Simulation summary

Bi4Ag2Mg2Sr3 (space group P-3m1, No. 164), (0001) biaxial strain, ε∥ = +2.4%, ε⊥ = 0 / GGA-PBEsol / strain energy 12.10 meV per atom / mean in-plane stress σ∥ (positive = tensile) 2.553 GPa
NiPt2Ti3Si3 (space group P3m1, No. 156), uniaxial strain ∥ [11-20]: +2% / AK13 / conduction-band effective mass 0.57 m_0